LC-ωPBE-D3(BJ)/SMD//B3LYP-D4 predicts that the aqueous cleavage of the Si-O bond of SiF3-OSiH3 (a cluster model of SiO2) by H3PO4 (1 further explicit water, etchant at 1 mol/L, associative path) (remark: this method missed its lab check) has a Gibbs energy of activation at 25 °C taken as the largest increase from the reactants or any preceding minimum of 55.3 kJ mol⁻¹ and a base-10 logarithm of the per-bond Eyring rate in s⁻¹ at 25 °C and an etchant concentration of 1 mol L⁻¹ of 3.1.

PBEsol ΔSCF on HSE06 geometries predicts that a Hf atom (bonded to 6 O at 1.90 to 2.42 Å; 2.1 Å from the defect's centre; 1.5 Å into the monoclinic HfO2 from the interface) at an O vacancy (charge 0; 3.4 Å into the monoclinic HfO2 from the interface) in a stack of monoclinic HfO2(001) on amorphous SiO2 (remark: atoms' shifts narrowly missed their lab check; one small model of the interface; the frozen core made Hf's shifts 21% too large in test molecules) has a Hf 4f binding energy shift with respect to the average peak position within the monoclinic HfO$_2$ without the defect of -0.84 eV, a Hf 4f ΔBE, initial-state part (ref. mean line inside defect-free m-HfO$_2$) of -0.56 eV and a total minus initial-state Hf 4f binding-energy shift, both referenced to the average inside monoclinic HfO$_2$ without the defect of -0.28 eV.

LC-ωPBE-D3(BJ)/SMD//B3LYP-D4 gives In-O bond breaking by HF$_2$⁻(aq) in In$_2$O$_3$ modeled as an InF$_2$(H$_2$O)-OIn(OH)$_2$(H$_2$O) cluster (3 added explicit waters, c(etchant) = 1 mol/L, via initial addition of the new group to the metal) (remark: this method missed its lab check; the change with temperature is unreliable; the metal has fewer neighbors than in many solids, so may react far more easily than its film; the metal may hold too few waters; ωB97M-V's barriers on metals are below measured ones; forms with a further bridge, which can be much lower, were left out) a base-10 logarithm of the per-bond Eyring rate in s⁻¹ at 80 °C and an etchant concentration of 1 mol L⁻¹ of 5.9.

r²SCAN+rVV10 predicts that the reaction NH2* + H* → NH* + H2(g) (elimination from an adsorbed fragment; the group's H leaves with the other site's H) at two bonded surface atoms (Al-NH2 and N-H) on otherwise clean AlN(10$\bar{1}$0) surface (1.23 nm² supercell) (remark: other bonds change too; the initial surface has a lower form; the path's product lies well above the lowest; the surface rearranged as it relaxed) has a zero-point energy correction to the reaction energy to the separated products of -0.28 eV.

r²SCAN on HSE06 geometries predicts that B on Mg's site next to B on Mg's site in MgO (Fm-3m) (charge +1, spin 1/2, about C2 symmetry, nucleus: O with 6 Mg at 2.01 to 2.13 Å, 4.05 Å from the atom with the most spin, mean of 2 alike) (remark: this charge is never the stable one) has a ¹⁷O C$_Q$ of -0.27 MHz and a spin density integrated over the atom's Voronoi cell of 0.002 electrons.

rev-vdW-DF2 gives SiH3SiH2 adsorbed on Si-terminated CoSi2(111) precovered with 2.7 Me-amd per nm² (1.49 nm² cell, Me-amd: N,N'-dimethylacetamidinate) (remark: the layer rearranges into a higher form than its reference, and a lower one may exist; the layer has a lower arrangement that the search missed) a q$_{Bader}$(ads) of -0.17 e, a change in work function due to adsorption of 0.44 eV and a wavenumber of the stiffest harmonic adsorbate mode of 2157 cm^-1.

ωB97M-V/C-PCM//B3LYP-D4 gives Si–Si bond scission in SiF$_3$-Si(SiH$_3$)(GeH$_3$)$_2$ (SiGe cluster model) by aqueous F⁻ (3 additional explicit water molecules, 1 M etchant, associative mechanism) (remark: this method missed its lab check; in ωB97M-V/SMD it lies below a neighboring minimum, so is no barrier from that side) a Gibbs free energy of the fourth transition state (H transfer) relative to the separated reactants at 25 °C of -8.4 kJ mol⁻¹.

PW6B95-D3(BJ)//ωB97X-D3(BJ) predicts that the gas-phase reaction Hf(CH3O)(MeCp)2(CH3) + HOSiH2OSiH2OH → Hf(OSiH2OSiH2OH)(CH3O)(MeCp)(CH3) + MeCpH (path: direct proton transfer from the second OH; second reactant: a molecular model of a pair of neighbouring silanols; surface modeled: silica; MeCpH: 1-methylcyclopentadiene) (remark: not checked against measurements; part of the path wasn't followed, so the barrier may be higher) has an enthalpy change at 298 K from the separated reactants to the singlet activated complex of step 1 of 2 of 30.4 kJ mol⁻¹.